When the Si vacancy on Si-terminated fluorite NiSi2(311) (most stable bulk-truncated termination) is calculated with DFT-r2SCAN (remark: this method missed its lab check on pure metals' adatoms; a lower form of the defect may exist; this ideal face wouldn't be stable in equilibrium), the migration energy barrier in the [01̄1] direction is 0.89 eV and the migration energy E_m for motion across [01̄1] is 1.19 eV.
When vacancy-mediated migration of zinc in titanium silicide (TiSi₂) (space group Fddd, No. 70) (substitutional on the Si site, paired with V_Si, lattice parameters a < b < c) is calculated with optB86b-vdW on r2SCAN geometries (remark: not checked against measurements; activation energies built on it missed their lab check), the migration energy in the (001) plane is 0.81 eV, the upper bound on the migration barrier for three-dimensional diffusion is 0.81 eV and the maximum saddle-point energy of the dopant-moving jumps, with the lowest dopant–vacancy pair as zero is 0.76 eV.
When Rh on Si's site paired with one Si vacancy in RhSi (space group Pnma) is calculated with DFT-PBEsol (remark: the same calculation in r2SCAN missed its lab check on diffusion in compounds; a lower path may exist), the migration barrier along the a axis is 1.60 eV, the Q_a (E_f + E_m), stoichiometric crystal at 300 °C is 6.36 eV, the E_m along b is 0.88 eV, the E_f + E_m for diffusion along [010], stoichiometric crystal at 300 °C is 5.64 eV, the migration energy along the c axis is 1.60 eV and the Q∥c (formation plus migration), stoichiometric crystal at 300 °C is 6.36 eV.
When interstitial tantalum diffusion in tungsten silicide (WSi₂) (space group I4/mmm, No. 139) is calculated with PBEsol on r2SCAN geometries (remark: not checked against measurements), the migration energy in the (001) plane is 1.82 eV, the upper bound on the migration barrier for three-dimensional diffusion is 3.73 eV, the true interstitial energy above the ground-state configuration on a host lattice site is 0.51 eV and the diffusion barrier between interstitial sites, excluding paths that rest on a host atom's site is 1.47 eV.
We ran RPBE on diffusion of the interstitial C along the Σ3 (111)[1-10] symmetric tilt grain boundary in CsCl-type NiAl (remark: not checked against measurements) and found that its energy barrier to migration along [11̄0] is 0.81 eV, its energy barrier to migration along [112̄] is 0.81 eV, its migration barrier along the easiest direction, referenced to bulk is 0.41 eV and its migration barrier in the easiest direction minus the bulk's, plus the segregation energy is -0.73 eV.
We ran DFT-PBEsol on Cu_ad on Al/Cu-terminated C2/m-CuAl(201̄) (ideal cut, cell with β = 125°) (remark: the same calculation in r2SCAN missed its lab check on pure metals' adatoms; a lower form of the defect may exist; another, rearranged cut of this plane is lower; this ideal face wouldn't be stable in equilibrium) and found that its migration energy barrier in the [01̄0] direction is 1.08 eV and its diffusion activation energy Q = E_f + E_m along [01̄0], stoichiometric crystal at 300 °C is 1.31 eV.
We ran HSE06 on r2SCAN geometries on vacancy-mediated migration of nickel in molybdenum carbide (Mo₂C) (space group Pbcn, No. 60) (replacing molybdenum, paired with a molybdenum vacancy, with a < c < b) (remark: not checked against measurements; a lower path may be missing; a hybrid on so coarse a k-mesh is unreliable in a metal; activation energies built on it missed their lab check) and found that its activation energy for migration in the [001] direction is 3.14 eV.
When the Rh adatom on Rh-terminated Pnma Rh2Si(100) (most stable bulk-truncated termination) is calculated with RPBE (remark: the same calculation in r2SCAN missed its lab check on pure metals' adatoms), the migration energy barrier in the [010] direction is 0.93 eV and the diffusion activation energy Q = E_f + E_m along [010], stoichiometric crystal at 300 °C is 1.35 eV.
We ran DFT-r2SCAN on the Ti adatom on Al-terminated D022 Al3Ti(001) (ideal cut, lowest-energy termination) (remark: this method missed its lab check on pure metals' adatoms; its lowest form is Ti on Al's site plus Al adatom; uses lower magnetic states in which it wasn't relaxed) and found that its energy barrier to migration is 1.58 eV, its Q (E_f + E_m) for the stoichiometric crystal at 300 °C is 3.35 eV and its migration barrier counted from the lowest metastable state on its path is 0.81 eV.
We ran DFT-r2SCAN on interstitial tungsten diffusion in nickel silicide (NiSi) (space group Pnma, No. 62) (lattice parameters b < a < c) (remark: not checked against measurements) and found that its activation energy for migration in the [010] direction is 3.10 eV, its migration energy in the (001) plane is 3.19 eV, its upper bound on the migration barrier for three-dimensional diffusion is 3.51 eV, its E_sol of W at the highest saddle point (μ_W = E_bulk) is 5.77 eV, its true interstitial energy above the ground-state configuration on a host lattice site is 2.30 eV and its diffusion barrier between interstitial sites, excluding paths that rest on a host atom's site is 1.15 eV.
We ran PBEsol on r2SCAN geometries on vacancy-mediated migration of nickel in molybdenum nitride (Mo₂N) (space group I4₁/amd, No. 141) (occupying the Mo lattice site, associated with a missing Mo atom) (remark: not checked against measurements; the host's order may not be its lowest; the perfect host can distort, which makes this less sure; a lower path may be missing; activation energies built on it missed their lab check) and found that its activation energy for migration in the [100] direction is 2.59 eV, its upper bound on the migration barrier for three-dimensional diffusion is 2.59 eV and its maximum saddle-point energy of the dopant-moving jumps, with the lowest dopant–vacancy pair as zero is 0.69 eV.
We ran RPBE on V_Ru-V_Al divacancy in RuAl intermetallic (space group Pm3̄m, No. 221) (remark: the same calculation in r2SCAN missed its lab check on diffusion in compounds; its lowest form is 2 × Ru vacancy plus Ru on Al's site; a lower path may exist; uses lower magnetic states in which it wasn't relaxed) and found that its E_mig is 2.12 eV, its diffusion activation energy Q, E_f + E_m, stoichiometric composition at 300 °C is 5.59 eV, its migration energy referenced to the lowest-energy metastable state on the migration path is 1.97 eV and its saddle-point energy relative to the unreconstructed defect is 1.37 eV.
When diffusion of the Mo vacancy along the (103)[010] symmetric tilt grain boundary in C11b MoSi2 is calculated with DFT-r2SCAN (remark: not checked against measurements), the energy barrier to migration along [010] is 4.33 eV, the energy barrier to migration along [3̄01] is 7.32 eV, the migration barrier along the easiest direction, referenced to bulk is -1.58 eV and the migration barrier in the easiest direction minus the bulk's, plus the segregation energy is -2.54 eV.
When migration of the Mg_{Cu}–Va_{Cu} pair in Cu (path: the lowest for long-range travel) is calculated with DFT-PBEsol, the E_mig is 0.83 eV.
When Al on Mo's site paired with one Mo vacancy in Al8Mo3 (space group C2/m) (cell with β = 101°) is calculated with DFT-PBEsol (remark: the same calculation in r2SCAN missed its lab check on diffusion in compounds; a lower path may exist), the migration barrier along the a axis is 5.32 eV, the Q_a (E_f + E_m), stoichiometric crystal at 300 °C is 8.54 eV, the diffusion barrier along [100] with the lowest metastable state along the pathway as the energy zero is 4.75 eV, the E_m along b is 3.90 eV, the E_f + E_m for diffusion along [010], stoichiometric crystal at 300 °C is 7.12 eV and the activation energy for b-axis migration, measured from the lowest-lying metastable configuration on the path is 3.21 eV.
When Si on Zr's site paired with one Zr vacancy in ZrSi (space group Cmcm) is calculated with DFT-PBEsol (remark: the same calculation in r2SCAN missed its lab check on diffusion in compounds; a lower path may exist), the migration energy along the c axis is 2.71 eV, the Q∥c (formation plus migration), stoichiometric crystal at 300 °C is 7.93 eV and the activation energy for c-axis migration, measured from the lowest-lying metastable configuration on the path is 2.63 eV.